We ran r2SCAN+rVV10 on polar orthorhombic (Pca21) Hf$_{0.5}$Zr$_{0.5}$O$_2$ with Ce on 18.8% of the cation sites (zero stress, single Hf$_{13}$Zr$_{13}$Ce$_6$O$_{64}$ SQS, homogeneous polarization switching via Pbcm, O ions crossing the cation planes) (remark: not checked against measurements) and found that its activation barrier for ferroelectric switching is 133.3 meV per formula unit, its energy difference between the reversed and initial states at fixed dopant positions is 2.1 meV per formula unit and its spontaneous polarisation along c, taken as half the switched charge is 73.2 μC cm⁻².
When a free-standing (211) film of 5 cation layers cut from antipolar orthorhombic (Pbca) Hf0.5Zr0.5O2 (indexed on a 10.0 × 5.2 × 5.1 Å cell, Hf and Zr in alternate planes, with 4 H2O taken up on each face per 90 Å² cell) is calculated with LDA on r2SCAN+rVV10 geometries (remark: not checked against measurements), the energy above the monoclinic bulk (space group P21/c), with H$_2$O referenced to the free molecule at 0 K is 92.4 meV per cation and the parent bulk phase energy with the monoclinic (P21/c) bulk set to zero is 26.8 meV per cation.
We ran r2SCAN with semicore states on a Zn atom (bonded to 4 O at 1.91 to 2.02 Å) (the highest in coupling of 3 such) in amorphous GaZnO_x (Ga/Zn = 1/5) (non-defective cell, melt-quench realization 1) (remark: such values missed their lab check; a learned potential made the glass) and found that its nuclear quadrupole coupling constant C_Q of ⁶⁷Zn is 24.9 MHz.
We ran transition-state theory on PBEsol with r2SCAN+rVV10's prefactor on one Ru adatom on the W(110) surface biaxially compressed by 1.5% (remark: not checked against measurements) and found that its Γ$_{hop}$ per path in the easiest direction at 25 °C is 0.0018 s⁻¹, its Γ$_{hop}$ per path in the easiest direction at 100 °C is 1.9 s⁻¹, its Γ$_{hop}$ per path in the easiest direction at 250 °C is 5200 s⁻¹ and its Γ$_{hop}$ per path in the easiest direction at 400 °C is 420000 s⁻¹.
When the F$_{O}$-V$_{O}$ complex in monoclinic hafnium oxide (in the most stable geometry along its diffusion pathway) is calculated with HSE (remark: the pair may not be bound; a rival form or path lies close; not checked against measurements), the lowest principal value of the force dipole tensor at defect charge q = +3, Fermi level at the top of the valence band (positive when it dilates the crystal) is -7.8 eV, the middle principal elastic dipole moment at charge +3, Fermi level at VBM (sign convention: positive expands the crystal) is 4.9 eV and the P$_1$ in the +3 charge state for E$_F$ = E$_v$ (elastic dipole principal values ordered P$_1$ ≥ P$_2$ ≥ P$_3$, positive for dilatation of the crystal) is 9.2 eV.
We ran RPBE//rev-vdW-DF2 on the reaction IrO(acac)* → IrO* + acac* on Ir(111) (acac: acetylacetonate) (remark: this method puts whole depositions too far uphill) and found that its reaction energy E$_{rxn}$, non-interacting separate adsorbates is -0.21 eV.
When wurtzite Ga$_{0.75}$Sc$_{0.25}$N containing 8.33 at.% lutetium relative to total cations (0 GPa, Ga$_{32}$Sc$_{12}$Lu$_4$N$_{48}$ quasirandom supercell, single configuration) is calculated with HSE (remark: this method missed its lab check), the computed band-gap energy (counting any defect levels) is 3.53 eV.
When the gas-phase dissociative ionization e⁻ + GaF2(OH) → GaF(OH) + F⁺ + 2 e⁻ is calculated with B2GP-PLYP-D3(BJ)//ωB97X-D3(BJ) (remark: not checked against measurements), the thermochemical reaction threshold ΔE(0 K) is 22.61 eV.
When a surface O atom (bonded to Si, and to O of the adsorbate; 1.5 Å below the adsorbate-free surface's top heavy atom) beside adsorbed atomic O on amorphous SiO2 with 4.1 Si-CH3 per nm² (coverage 0.69 per nm²) is calculated with HSE06 ΔSCF on r2SCAN+rVV10 geometries (remark: its lab check passed, but had no case like this; one small patch, and a learned potential made the glass; at best metastable, as a reacted form is lower; a bond of the surface opens; less sure, as electrons probably drifted into a level that the hole pulls down), the O 1s XPS binding energy referred to the vacuum level of the surface before adsorption and calibrated to a single measured peak is 538.17 eV and the ΔBE(O 1s) vs. the substrate peak is 0.89 eV.
We ran r2SCAN+rVV10 on a surface N atom (bonded to 2 H and Si, and to Hf of the adsorbate; donating an H bond to N; level with the adsorbate-free surface's top heavy atom; one of 2 alike) beside the adsorbed product of the step Hf-N-H* + WF6 → Hf-N-WF5* + HF (earlier: HfCl4 binds at N-H and loses Cl as HCl, then NH3 replaces the grafted group's Cl with NH2, releasing HCl (three times)) on β-Si3N4(0001) with 6.0 NH2 and 6.0 NH per nm² (coverage 0.67 per nm²) (remark: the product may have lower forms) and found that its minimum bond distance r$_{min}$(N–H) is 1.01 angstrom, its max. N-H bond distance is 1.02 angstrom, its bond distance R(N–Si) is 1.76 angstrom, its bond length between surface N and adsorbate Hf is 2.36 angstrom and its H···acceptor distance of the hydrogen bond donated to N is 2.00 angstrom.
We ran scalar-relativistic MP2 on a pair of neutral N and Ba atoms in vacuum (lowest-energy state found, zero impact parameter, as a function of c.m. collision energy) (remark: not checked against measurements; less sure, as one determinant describes the pair poorly) and found that its minimum interatomic separation R$_{min}$ in a collision at 3000 eV is 0.2964 angstrom.
We ran scalar-relativistic LDA on a pair of neutral Mo and Pd atoms in vacuum (lowest electronic state found, relative to the separated-atom limit) (remark: not checked against measurements) and found that its energy relative to the separated atoms at R = 0.7 Å is 930.7 eV, its energy relative to the separated atoms at R = 0.8 Å is 541.1 eV, its energy relative to the separated atoms at R = 0.9 Å is 317.4 eV, its energy relative to the separated atoms at R = 1 Å is 190.3 eV, its energy relative to the separated atoms at R = 1.1 Å is 116.1 eV and its energy relative to the separated atoms at R = 1.2 Å is 70.85 eV.
When V_O near the a-HfO$_2$/a-SiO$_2$ interface (at a depth of 5.5 Å in amorphous HfO$_2$ from interface 1, 3-fold coordinated by Hf) is calculated with HISS (remark: one site in one model; shallow levels aren't counted; a lower structure may be missing), the lowest-formation-energy charge state with the Fermi level at the valence band edge of amorphous HfO$_2$ is 2 e and the thermodynamically stable charge state for E$_F$ at the a-HfO$_2$ CBM is 0.00 e.
We ran optB88-vdW//rev-vdW-DF2 on CHCOH* dissociation to CCOH* + H* at the (111) surface of copper (remark: the same calculation in rev-vdW-DF2 missed its lab check) and found that its E$_a$ from the adsorbed reactant is 1.81 eV and its transition-state energy referenced to the vapour-phase reactant is -0.05 eV.
When an O atom (bonded to 1 Ga and 3 Zn; 3.30 Å from the defect) at interstitial H (charge -1; as a hydroxyl; nearest metals Ga at 2.3 Å, Ga at 2.5 Å, Ga at 2.6 Å, Zn at 3.1 Å and Zn at 3.1 Å) in amorphous GaZnO_x (Ga/Zn = 1/2) is calculated with r²SCAN (remark: not checked against measurements; a learned potential made the glass; metals trap two of the electrons, and in HSE06 such forms are almost never as stable as charge +1; without the cell's charged background, about 0.2 eV higher per unit of positive charge; with the core hole its sign may differ), the initial-state O 1s core-level shift (CLS) from the mean O binding energy in the defect-free film is -0.17 eV and the change in the atom's initial-state O 1s binding energy on introducing the defect is -0.11 eV.
When an O atom (bonded to 4 Zn; 3.55 Å from the defect) at interstitial H (charge -1; as H on metal; nearest metals Zn at 1.6 Å, In at 2.1 Å, Zn at 2.6 Å, Zn at 3.2 Å and Zn at 3.2 Å) in amorphous InZnO_x (In/Zn = 1/5) is calculated with r²SCAN (remark: not checked against measurements; a learned potential made the glass; usually not the lowest form at this charge; without the cell's charged background, about 0.2 eV higher per unit of positive charge; with the core hole its sign may differ), the initial-state O 1s core-level shift (CLS) from the mean O binding energy in the defect-free film is 0.19 eV and the change in the atom's initial-state O 1s binding energy on introducing the defect is 0.00 eV.